ZnCuSb2 (Amm2) by DFT-r2SCAN → room-temperature resistivity 16.6 micro-ohm cm
TaTiMo₃ (No. 107) by DFT-PBEsol → room-temperature resistivity 9.2 micro-ohm cm
AuCu (I41/amd) by DFT-r2SCAN → room-temperature resistivity 3.3 micro-ohm cm; vs experiment: AuCu (Fm-3m): resistivity = 14 μΩ cm (atomically disordered)
TaTiGe (Fmmm) by DFT-r2SCAN → room-temperature resistivity 33.7 micro-ohm cm
Ti6In2N (P4/mmm) by DFT-PBEsol → room-temperature resistivity 123.1 micro-ohm cm
CaZn₂Cu₄ (No. 139) by DFT-r2SCAN → room-temperature resistivity 11.8 micro-ohm cm
Ti₃Ru (No. 123) by DFT-PBEsol → room-temperature resistivity 35.0 micro-ohm cm
Ti₄Zr (No. 87) by DFT-PBEsol → room-temperature resistivity 75.3 micro-ohm cm